Calculated properties

## gas-phase conversion of MoO2F2 to MoO2(NH2NH)F via protonolysis by N2H4 with release of HF
transition-state theory with Eckart tunneling on ωB97M-V//ωB97X-D3(BJ) results
remark: this method missed its lab check on rates
log10 of the ratio of reaction rate to collision rate at 100 °C in the high-pressure limit: -7.0
log10 of the ratio of reaction rate to collision rate at 200 °C in the high-pressure limit: -6.7
log10 of the ratio of reaction rate to collision rate at 300 °C in the high-pressure limit: -6.4
log10 of the ratio of reaction rate to collision rate at 400 °C in the high-pressure limit: -6.2

## MoC (space group P-6m2, #187), interstitial H (H_i) diffusion, tunneling neglected, along the fastest direction [001]
RPBE + harmonic transition-state theory on rescaled r2SCAN geometries and vibrations results
remark: not checked against measurements; the barrier along one axis is at rougher settings; one hop wasn't confirmed by a DFT saddle, so a barrier may be higher
log₁₀ D (D in m²/s) at 100 °C: -10.2
log₁₀ D (D in m²/s) at 400 °C: -8.2
log₁₀ D (D in m²/s) at 800 °C: -7.2
diffusion Ea (local Arrhenius slope, 400 °C): 0.34 eV
log10 D0 (D0 in m²/s, T = 400 °C): -5.7

## monoclinic ZrO2 (space group P2_1/c, #14), defect pair of a Si dopant on a Zr site and an interstitial H atom (Si_Zr–H_i), charge +1, C1 symmetry, atom: the defect's Si, with 4 O as neighbours
r2SCAN results
single-atom spring constant k_max along the stiffest direction with all other atoms clamped: 45.1 eV/Å²
self-force constant along the middle principal axis with the rest of the lattice frozen: 43.9 eV/Å²
on-site IFC (softest axis, other atoms fixed): 32.5 eV/Å²

## Σ75 (7-51)[11-2] symmetric tilt grain boundary in bcc Mo
PBEsol results
remark: the same calculation in r2SCAN missed its lab check
grain boundary energy: 2.014 J/m2

## W (space group Im-3m, #229), uniaxial tension along [111] superimposed on a constant hydrostatic tensile stress of 2 GPa, other stress components relaxed, stress and strain relative to the hydrostatic state
r2SCAN results
transverse strain along [1-10] at 30% tensile strain: -7.0 %

## TiN(111), with a full layer of O in the places of the next N, and H on one O in three, N atom (in C6H20N3Sn, which has no bond to the surface; bonded to 2 C and Sn) of reacted Sn(NMe2)4 (split into C6H20N3Sn (with H2 from the slab, with no bond to the surface) and C2H7N (with H from the slab, with no bond to the surface)), coverage 1.08 per nm²
r2SCAN ΔSCF on r2SCAN+rVV10 geometries results
remark: not checked against measurements; an idealized termination; other products may be lower; the hole is probably overscreened in this small cell; a charge-transfer final state, so the main line may lie higher
N 1s core-level shift (CLS) from N bonded to 2 C and one Sn in the isolated Sn(NMe2)4 molecule, aligned to the vacuum level by adding the adsorbate-free slab's work function: -1.16 eV
final-state (screening) part of the N 1s shift (relative to N bonded to 2 C and Sn in gaseous Sn(NMe2)4, after adding the adsorbate-free surface's work function): -0.63 eV

## the gas-phase dissociative electron attachment e⁻ + GeCl3(OtBu) → GeCl3 + OtBu⁻
r2SCAN-D4//ωB97X-D3(BJ) results
remark: not checked against measurements
thermochemical threshold at 0 K: 1.71 eV

## (101) face of alpha-cristobalite SiO2 carrying 4.9 hydroxyls per square nanometre as single silanols, Ga atom (bonded to 3 Cl, and to O of the surface) of intact adsorbed GaCl3, coverage = 0.61/nm2
HSE06 ΔSCF on r2SCAN+rVV10 geometries results
remark: its lab check passed, but had no case like this; its calibration, in a metal, may not carry over
binding energy Eb of the gallium 2p3/2 level with respect to the vacuum level of the surface without adsorbates (calibrated to one measured line): 1124.68 eV

## α-Al2O3, Tc dopant on an Al site (Tc_Al), charge -2, atom: Al with 6 O at 1.91 to 1.96 Å, 2.5 Å from the defect
PBEsol ΔSCF on r2SCAN geometries results
remark: such values missed their lab check, which had only other elements
ΔBE(Al 2p) vs. defect-free bulk: -1.14 eV

## wurtzite GaN (space group P6_3mc, #186), N self-interstitial (N_i), charge +1, spin 1, about Cs symmetry, nucleus: N with 1 N at 1.26 Å and 2 Ga at 1.96 Å, part of the defect and with the most spin, mean of 2 alike
HSE06 results
smallest-magnitude principal value of the ¹⁴N hyperfine tensor: 9.29 MHz
¹⁴N A-tensor eigenvalue of intermediate magnitude: -10.7 MHz
largest-magnitude principal value of the ¹⁴N hyperfine tensor: 37.8 MHz
core contribution to A_iso(¹⁴N): -22.1 MHz

## PtAl2 (space group Fm-3m), Pt-Al divacancy
PBEsol results
remark: the same calculation in r2SCAN missed its lab check on diffusion in compounds
defect formation energy (effective), E_f^eff, for the on-stoichiometry crystal at 300 °C: 3.42 eV

## OH-terminated amorphous TiO2 (4.1 OH nm⁻²), MoOCl4 adsorbed, cell footprint 1.46 nm²
transition-state theory on ωB97M-V//r2SCAN+rVV10 results
remark: not checked against measurements; one patch of a glass that a learned potential made
activation energy for molecular desorption from the Arrhenius equation at 250 °C: 1.16 eV
log10 k_des (k_des in s⁻¹) for desorption of the intact molecule at 150 °C: 4.0
log10 k_des (k_des in s⁻¹) for desorption of the intact molecule at 250 °C: 6.7
log10 k_des (k_des in s⁻¹) for desorption of the intact molecule at 350 °C: 8.5
log10 k_des (k_des in s⁻¹) for desorption of the intact molecule at 450 °C: 9.7

## a-InGaO (In:Ga = 1:1), O atom (bonded to 1 In and 2 Ga at 1.84 to 2.11 Å), defect-free, melt-quenched sample 4
r2SCAN with semicore states results
remark: such values missed their lab check; a learned potential made the glass
¹⁷O NMR quadrupolar coupling parameter C_Q: 6.74 MHz

## ZrC (space group Fm-3m, #225), vacancy-mediated migration of Ru, substituting for Zr, as a complex with a vacant Zr site
r2SCAN results
QB(Ru, TS) from Bader charge analysis: 0.35 e
magnetic moment of Ru at the transition state: 0.0 Bohr magnetons
relaxation volume at the saddle point: 0.5 Å³
shortest Ru–C separation in the transition-state geometry: 2.02 angstrom

## N dangling bond (backed by two Si) near the interface of Si3N4 on Si(001), 0.4 Å into the Si from interface 1, total charge 0, reaction: N• + H2 → N-H + H
r2SCAN results
remark: one path at one site in one model; the released atom ends up bonded, not free; the reactants have a lower arrangement; only H's modes are counted; not checked against measurements
zero-point energy contribution to the forward reaction barrier for hydrogen (¹H): -0.038 eV
ZPE correction to the forward barrier (D): -0.027 eV
zero-point correction to the reverse barrier with hydrogen: -0.143 eV
zero-point energy correction to the reverse barrier for deuterium: -0.101 eV
ZPE correction to the reaction energy (H): 0.105 eV
ZPE correction to ΔE_rxn with D in place of H: 0.074 eV

## gas-phase reaction As(OMe)3 + NH3 → As(NH2)(OMe)2 + MeOH
transition-state theory on PBE0-D3(BJ) results
remark: not checked against measurements; the barrier from the reactants' complex may be much higher
log10 k_eff (s⁻¹) per molecule at 100 Pa co-reactant pressure and 200 °C: -11.3
log10 k_eff (s⁻¹) per molecule at 100 Pa co-reactant pressure and 300 °C: -9.0
log10 k_eff (s⁻¹) per molecule at 100 Pa co-reactant pressure and 400 °C: -7.3

## isolated neutral Ti–Ba diatomic system, CM-frame energies, classical scattering off the repulsive wall of the lowest electronic state found
scalar-relativistic CCSD(T) results
remark: not checked against measurements; a point of its curve is missing; less sure, as one determinant describes the pair poorly
momentum-transfer cross section at 100 eV: 4.79 Å²
momentum-transfer cross section at 300 eV: 2.92 Å²
momentum-transfer cross section at 1000 eV: 1.49 Å²
momentum-transfer cross section at 3000 eV: 0.768 Å²

## GaEt3 adsorbed on Si(100)-(2×1), with one F on each dimer atom, coverage 0.85 per nm², reacted: split into GaC4H10F (with F from the surface, unbound) and C2H5 (on Si), 1 Ga-C bond opened
ωB97M-V//r2SCAN+rVV10 results
remark: not checked against measurements; other products may be lower
reaction energy for chemisorption from the gas, with reaction at the surface (negative = exothermic): -1.80 eV

## Ga replacing Ag at the Σ5 [001](310) symmetrical tilt boundary of fcc Ag, coverage of 1 Ga per 0.27 nm² of grain boundary, strained in tension perpendicular to the boundary at 0 K without Poisson contraction, 40-site bicrystal supercell with a smallest lateral dimension of 4.1 Å and boundaries separated by 13 Å
PBEsol results
remark: not checked against measurements; too small to tell from the scatter between runs
relative change in theoretical tensile strength from the clean GB: 2.1 %

## OH/NH-covered β-Si3N4(0001), with 6.0 OH nm⁻² and 6.0 NH nm⁻², reaction EtOH → OEt* + H* (by O-H scission, opening one of the surface's Si-N bonds; EtOH = ethanol), cell footprint 1.50 nm²
r2SCAN+rVV10 results
remark: the slab has a lower form
dTS(H–N) of the bond formed in the reaction: 1.42 angstrom
dTS(O–Si) of the bond formed in the reaction: 1.85 angstrom
dTS(O–H) of the bond cleaved in the reaction: 1.11 angstrom
dTS(N–Si) of the bond cleaved in the reaction: 2.02 angstrom
minimum possible magnitude of the transition state's imaginary frequency: 837 cm-1

## SiCl2I adsorbed on Si-terminated MnP-type RhSi(011) (axes b < a < c)
rev-vdW-DF2 results
shortest Si–Rh bond length between adsorbate and surface: 2.31 angstrom
shortest I–Si bond length between adsorbate and surface: 2.72 angstrom
longest intra-adsorbate Cl-Si bond length: 2.13 angstrom
Si-I bond length of the adsorbed species: 2.69 angstrom

## electron-impact ion-pair formation from gas-phase PHF giving PH⁺ and F⁻
PBE0-D3(BJ)//ωB97X-D3(BJ) results
remark: not checked against measurements
thermochemical threshold at 0 K: 11.64 eV

## gas-phase conversion of Ti(N(CH3)2)4 to Ti(N(CH3)2)3(SiH3) by Si2H6 with elimination of SiH3N(CH3)2
r2SCAN-D4//ωB97X-D3(BJ) results
remark: not checked against measurements; part of the path wasn't followed, so the barrier may be higher
enthalpy of activation at 298 K (singlet pathway, from separated reactants): 81.4 kJ mol⁻¹

## aqueous oxidation of the Si-H bond of Si(SiH3)(PH2)(OH)-H (a cluster model of silicon with phosphorus) by H2O2, pathway other than the lowest located, oxidation via two or more elementary steps, 3 additional waters treated explicitly, 1 molar etchant
ωB97M-V/C-PCM//B3LYP-D4 results
remark: this method missed its lab check; probably too high, as this functional overestimates saddles with a long O-O bond
overall free-energy barrier ΔG‡ (25 °C, largest climb from the reactants or any earlier minimum): 128.2 kJ mol⁻¹

## uncovered Cu(111) substrate, one impact of a neutral 25 eV Ne atom, launched straight down at a 0 K slab, toward a spot 0.1 Å from the highest Cu atom, on a line 0.10 Å from a top Cu and 1.36 Å from another Cu 2.1 Å below the top, depths counted down from the highest host atom, negative values lying above it
r2SCAN molecular dynamics results
remark: the pseudopotentials make the closest collision's repulsion too low; one trajectory, not a mean
instantaneous depth of the bombarding particle 0.8 fs into the trajectory: -3.47 angstrom
instantaneous depth of the bombarding particle 5 fs into the trajectory: -2.82 angstrom
instantaneous depth of the bombarding particle 9.3 fs into the trajectory: -2.17 angstrom
instantaneous depth of the bombarding particle 13.6 fs into the trajectory: -1.52 angstrom
instantaneous depth of the bombarding particle 18.5 fs into the trajectory: -1.04 angstrom
instantaneous depth of the bombarding particle 23 fs into the trajectory: -1.20 angstrom

## freestanding (111)-oriented Hf0.5Zr0.5O2 thin film 5 cation layers thick, cut from the ferroelectric orthorhombic Pca2_1 phase, P along c, Hf and Zr ordered on alternate planes, 1×2 in-plane supercell, transfer of 1 O²⁻ per 91 Å² from the negative side to the positive side
one-shot HSE06 on r2SCAN+rVV10 orbitals and geometries results
remark: not checked against measurements; the k-mesh can miss a band edge
bulk-based EA of the positively polarized surface: 2.30 eV
bulk-referenced electron affinity (negative polarization face): 2.04 eV

## amorphous In-Ga-Zn oxide (In:Ga:Zn = 1:3:6), O atom (bonded to 1 In and 3 Zn; 3.21 Å from the defect) at an O vacancy (charge 0; the missing O was bonded to 4 Zn; nearest metals Zn at 1.6 Å, Zn at 1.7 Å, Zn at 1.8 Å, Zn at 1.9 Å and Zn at 2.7 Å)
HSE06 on r2SCAN geometries results
remark: such values missed their lab check; a learned potential made the glass
¹⁷O NMR quadrupolar coupling parameter C_Q: 2.66 MHz

## decomposition of adsorbed CH2C to adsorbed CH2 and adsorbed atomic carbon on Si-terminated Mo5Si3(110)
optB88-vdW//rev-vdW-DF2 results
remark: the same calculation in rev-vdW-DF2 missed its lab check; the barrier may be too low, as DFT didn't follow the whole path
reaction barrier measured from the adsorbed reactant: 1.68 eV

## gas-phase reaction Si(CH3)2(N(CH3)2)2 + SiH3NHSiH3 → Si(CH3)2(N(CH3)2)(N(SiH3)2) + HN(CH3)2, second reactant: a molecular model of an imide bridge; surface modeled: silicon nitride
r2SCAN-D4//ωB97X-D3(BJ) results
remark: not checked against measurements
enthalpy of activation at 298 K (singlet pathway, from separated reactants): 101.5 kJ mol⁻¹

## aqueous [Hf(C3H2O4)(OH)3(H2O)]⁻, octahedral, singlet, ligand bound by 2 carboxyl O; ligand, in any protonation state: malonate
B3LYP-D4/C-PCM with 12 explicit outer waters results
Hf–O(ligand carboxyl) bond distance (mean): 2.155 angstrom
average Hf–O(hydroxide) bond length: 2.038 angstrom
mean Hf–O(H2O) bond length: 2.300 angstrom
hydrogen-bond number NHB (donor: solute, acceptor: outer waters): 4
no. of H-bonds accepted from outer H₂O: 7

## underdense amorphous InGaZnO4 of density 4.75 g/cm³, Zn atom (bonded to 4 O at 1.90 to 2.07 Å), defect-free, melt-quenched sample 6
HSE06 on r2SCAN geometries results
remark: such values missed their lab check; a learned potential made the glass
⁶⁷Zn quadrupolar coupling constant C_Q: 23.4 MHz

## SnFI⁺ + F + 2e⁻ channel in electron ionization of gaseous SnF2I
B2GP-PLYP-D3(BJ)//ωB97X-D3(BJ) results
remark: not checked against measurements
thermochemical threshold at 0 K: 12.02 eV